Computed values

| formula | space group | case | method | remark | result |
|---|---|---|---|---|---|
| the second intermediate in the aqueous cleavage of the Ge-O bond of Ge(OH)3-OSiH3 (a cluster model of SiGe's oxide) by HF | - | 1 further explicit water, etchant at 1 mol/L, associative path; at this point: adduct | ωB97M-V/SMD//B3LYP-D4 | - | Ge-O Wiberg bond order (bond to the leaving group) 0.36; intrinsic atomic orbital charge on the central Ge 1.78 e; intrinsic atomic orbital charge on the leaving O -0.83 e; Ge-F Wiberg bond order (new bond) 0.52 |
| zincite (zinc(II) oxide) | - | copper–lithium complex (Cu_Zn–Li_Zn), charge -1, spin 1/2, about Cs symmetry, nucleus: O with 3 Zn at 1.95 to 1.96 Å and 1 Cu at 2.00 Å, 2.0 Å from the atom with the most spin | PBEsol on HSE06 geometries | the sign means little, as η is near 1 | quadrupole coupling eQVzz/h of ¹⁷O -1.20 MHz |
| rhombohedral lanthanum aluminum oxide | R3̄c | titanium dopant on an aluminum site, M_tot = 0 μ_B at q = +1, M_tot = 1 μ_B at q = 0 | HISS | such barriers missed their lab check, and real ones can be far lower | Marcus capture barrier (electron capture at charge +1) 0.12 eV; classical capture barrier from the configuration-coordinate curves (hole capture at charge 0) 2.32 eV; Marcus capture barrier (hole capture at charge 0) 2.14 eV |
| reaction 3 Ni(s) + O3(g) → 3 NiO(s) | - | - | r2SCAN+rVV10//rev-vdW-DF2 | not checked against measurements | electronic reaction energy -9.33 eV; reaction free energy with each gas at 1 bar (200 °C) -8.40 eV; reaction free energy with each gas at 1 bar (300 °C) -8.21 eV; reaction free energy with each gas at 1 bar (400 °C) -8.03 eV |
| individual Zr adatom at the Cu(111) B-step with triangular microfacets | - | - | transition-state theory on r2SCAN+rVV10 | this method missed its lab check on barriers; the adatom is metastable, as it's lower once it enters or rearranges the surface | rate per path of hopping along the step's foot (25 °C) 5.9e+08 s⁻¹; rate per path of hopping along the step's foot (100 °C) 3e+09 s⁻¹; rate per path of hopping along the step's foot (250 °C) 1.9e+10 s⁻¹; rate per path of hopping along the step's foot (400 °C) 5.4e+10 s⁻¹ |
| In-Ga-Zn oxide (amorphous, 5:1:6 metal atomic ratio) | - | O atom (bonded to 4 Zn at 1.96 to 2.04 Å), defect-free, melt-quenched sample 6 | r2SCAN | such values missed their lab check; a learned potential made the glass | quadrupole coupling C_Q of ¹⁷O -2.47 MHz; field-gradient asymmetry η 0.80 |
| reactant complex of the gas-phase abstraction Co(tmeda)Cl2 + Cl → Co(CH3N(CH3)CH2CHN(CH3)CH3)Cl2 + HCl | - | triplet; tmeda: tetramethylethylenediamine | PBE0-D3(BJ)//ωB97X-D3(BJ) | not checked against measurements | enthalpy at 298 K relative to the separated reactants -105.6 kJ/mol |
| bare Cu₂O(111) surface | - | ordered monolayer of the carboxylic acid C7HF5O2 (R-COOH → RCOO* + H*, R = pentafluorophenyl, H* on a surface anion) | BEEF-vdW on rev-vdW-DF2 geometries | not checked against measurements; a non-stoichiometric surface may be more stable; a small difference, which magnifies errors; at one density or more, includes a rearrangement of the surface; at one density or more, protons moved, so the layer isn't quite the equation's product | reaction energy per added molecule (on going from 2.15 to 3.23 per nm², negative if favourable) -2.2 eV |
| rutile TiO2 with 1 La for Ti and 1 Cl for O in 16 formula units | - | lowest arrangement found, stress-free, space group Cm, the ideal rutile cell's axes a ≤ b | PBEsol | the same calculation in PBEsol on the r2SCAN+rVV10 structure missed its lab check; the rutile cell can't hold a distortion that may lower it; its symmetry isn't settled | optical permittivity along a 6.14; optical permittivity along b 6.14; optical permittivity along c 7.51 |
| 3C-gallium(III) phosphide | - | oxygen–silicon complex (O_P–Si_Ga), charge 0, Cs symmetry, local vibrational mode: the 3rd highest of 6 | r2SCAN | - | harmonic wavenumber 442 cm-1; harmonic wavenumber (64-site cell, one k-point) 439 cm-1; harmonic wavenumber (¹⁸O in place of ¹⁶O at the defect's O) 440 cm-1; harmonic wavenumber (³⁰Si in place of ²⁸Si at the defect's Si) 436 cm-1 |
| H-passivated Si(111) surface with one H per top-layer Si | - | ordered monolayer of the alkene C9H10 (Si-H* + R-CH=CH2 → Si-CH2CH2R*, R = benzyl), grafting density 3.13 molecules/nm², 2 per simulation cell | BEEF-vdW on rev-vdW-DF2 geometries | this kind of calculation missed its lab check; such changes were mostly too negative | change in work function on coating (the step in the vacuum level, with no band bending) -0.45 eV |
| BBr₂I + HI → BBrI₂ + HBr (gas-phase protonolysis) | - | - | transition-state theory with Eckart tunneling on PBE0-D3(BJ)//ωB97X-D3(BJ) | the same calculation in ωB97M-V missed its lab check on rates | log10 of the rate constant in cm³ molecule⁻¹ s⁻¹ (100 °C, high-pressure limit) -23.1; log10 of the rate constant in cm³ molecule⁻¹ s⁻¹ (200 °C, high-pressure limit) -21.1; log10 of the rate constant in cm³ molecule⁻¹ s⁻¹ (300 °C, high-pressure limit) -19.6; log10 of the rate constant in cm³ molecule⁻¹ s⁻¹ (400 °C, high-pressure limit) -18.6 |
| In-Ga-Zn oxide (amorphous, 2:3:1 metal atomic ratio) | - | H atom (neighbours Zn at 1.69 Å (which has 3 O), Ga at 1.76 Å (4 O); nearest O at 2.56 and 2.65 Å) at an O vacancy holding one H (charge 0; as H on metal; the missing O was bonded to 1 In, 1 Ga and 1 Zn; nearest metals Ga at 1.9 Å, Zn at 2.0 Å, In at 2.1 Å, In at 3.2 Å and In at 3.2 Å) | HSE06 on r2SCAN geometries | not checked against measurements; a learned potential made the glass; it may ionize in a larger cell; this form is never the stable one in HSE06 | isotropic ¹H hyperfine coupling 55.7 MHz; principal ¹H hyperfine value (smallest in size) 48.3 MHz; principal ¹H hyperfine value (middle in size) 50.1 MHz; principal ¹H hyperfine value (largest in size) 68.8 MHz |
| non-crystalline Ga-Zn oxide of metal composition Ga:Zn = 5:1 | - | Ga atom (with a share of the trapped electrons; neighbours O at 1.84, 1.91 and 1.97 Å; nearest metal Ga at 2.48 Å; 2.69 Å from the defect) at interstitial H (charge -1; as a hydroxyl; nearest metals Ga at 2.4 Å, Ga at 2.5 Å, Ga at 2.5 Å, Ga at 2.7 Å and Ga at 2.9 Å) | LAK on r2SCAN geometries | such values missed their lab check; a learned potential made the glass; metals trap two of the electrons; includes a lasting rearrangement of the glass | quadrupole coupling C_Q of ⁷¹Ga -22.9 MHz; field-gradient asymmetry η 0.29 |
| clean Ge(001)-(2×1) | - | reaction SiH3CH3(g) → SiH3* + CH3* (dissociative adsorption; the two halves go to neighbouring atoms of two dimers in one row) at whichever two nearby dimer atoms give the lowest path (bare Ge and bare Ge), 2.56 nm² supercell | rev-vdW-DF2//r2SCAN+rVV10 | r2SCAN+rVV10 missed its lab check on barriers; a lower path may exist | activation barrier (from the adsorbed state) 1.47 eV; transition-state energy (relative to the separated reactants) 1.05 eV; reverse barrier 1.94 eV; overall barrier (largest rise from any state to a later one) 1.47 eV |
| clean W(110) | - | C atom (in C12H30MoN4; bonded to 3 H and C; one of 6 alike) of reacted Mo(NtBu)2(NMe2)2 (split into C10H24MoN3 (on W) and C2H6N (on W)), adsorption density 0.67 nm⁻² | PBEsol ΔSCF on r2SCAN+rVV10 geometries | not checked against measurements; other products may be lower | core-level C 1s binding-energy shift (relative to C bonded to 3 H and C in gaseous Mo(NtBu)2(NMe2)2, after adding the adsorbate-free surface's work function) -0.66 eV |
| V_O near the SiO₂/relaxed Si₀.₂₅Ge₀.₇₅(001) interface | - | in a-SiO₂, 4.0 Å from interface 1, site bonded to 2 Si, EF at the Si₀.₂₅Ge₀.₇₅ VBM, referenced to molecular O₂ | HISS | one site in one model; not checked against measurements | formation energy (charge +1) 8.54 eV; formation energy (charge 0) 5.93 eV |
| monoclinic HfO₂(1̄11) with a hydroxylated surface: terminal OH 2.3 nm⁻², bridging OH 2.3 nm⁻², H₂O 2.3 nm⁻² | - | reaction O-H* + GaMe3 → O-GaMe2* + CH4 (first ligand exchange), 1.31 nm² supercell | HSE06-D3(BJ)//r2SCAN+rVV10 | not checked against measurements | reaction energy (from the separated reactants to the separated products) -2.09 eV; reaction energy (from the separated reactants to the separated products, at the best site found) -2.22 eV; reaction energy (from the separated reactants to the adsorbed products, before desorption) -2.39 eV; desorption energy of the gaseous product 0.30 eV |
| Al(N(CH₃)₂)2(N,N'-dimethylacetamidinate) adsorbed on RuAl(110) with mixed Al–Ru termination | - | Me-amd: N,N'-dimethylacetamidinate | detailed balance with unit sticking on rev-vdW-DF2 | this method missed its lab check on binding energies | log10 of the desorption rate constant in s⁻¹ (200 °C) -5.3; log10 of the desorption rate constant in s⁻¹ (300 °C) -0.3; log10 of the desorption rate constant in s⁻¹ (400 °C) 3.1 |
| reaction CH* → C* + H* on Ni-terminated δ-Ni2Si(100) (axes b < a < c) precovered with 13.4 Si per nm² | - | supercell area of 1.05 nm² | harmonic transition-state theory on RPBE//rev-vdW-DF2 | - | log10 of the forward rate constant in s⁻¹ (200 °C) -6.6; log10 of the forward rate constant in s⁻¹ (300 °C) -3.1; log10 of the forward rate constant in s⁻¹ (400 °C) -0.6 |
| reactant complex for gas-phase abstraction from GaF₃ by GeH₃ to give GaF₂ and GeH₃F | - | multiplicity = 2 | PW6B95-D3(BJ)//ωB97X-D3(BJ) | not checked against measurements | enthalpy at 298 K relative to the separated reactants -49.2 kJ/mol |
| H₃PO₄-mediated Si–N bond cleavage in the SiF₃-NHSiF₃ cluster model of SiN_x in water | - | 3 additional explicit water molecules, 1 M etchant, associative mechanism | r2SCAN-D4/SMD//B3LYP-D4 | this method missed its lab check; ωB97M-V's Si-N barriers are far below those from measured etch rates | Gibbs energy barrier at 25 °C (largest rise from the reactants or any minimum reached first) 37.9 kJ/mol; log10 of the Eyring rate per bond in s⁻¹ (25 °C, 1 mol/L of etchant) 6.1 |
| t-HfO₂ (101) slab in vacuum (P42/nmc, 6 cation layers) | - | indexed to 3.6 Å × 3.6 Å × 5.2 Å, 2 H₂O adsorbed on either face, 2 Al for Hf with 1 O vacancy per 45 Å² of cell area, dopants mid-slab | LDA on r2SCAN+rVV10 geometries | not checked against measurements; sensitive to the arrangement of H; its sign can depend on which middle layer the dopants took | change on doping in the vacuum-level step (face with the higher vacuum level before doping minus face with the lower vacuum level before doping) -0.87 eV |
| ZrSSe stacked AbC BaC on a SnSe₂ layer, its Se side down and S side up (Se-Zr-S) | - | anion positions in capital letters, lowest plane first, strained to remove the lattice mismatch | r2SCAN+rVV10 | not checked against measurements | energy relative to AbC AcB stacking -9.70 meV per unit cell; interlayer spacing between the facing atomic planes 3.126 Å; electrostatic potential step (vacuum above minus below) 3.3 mV; interlayer shear mode of rigid layers 15.8 cm-1; interlayer breathing mode of rigid layers 30.3 cm-1; electron transfer from the lower layer to the upper 1.57 ×10¹² cm⁻² |